Simulation summary

| Formula | Space group | System | Functional | Electron affinity [eV] |
|---|---|---|---|---|
| MgAl₂GeN₄ | I4̄2m | (100) face, 6.8 Å thick layer | HSE | 5.91 |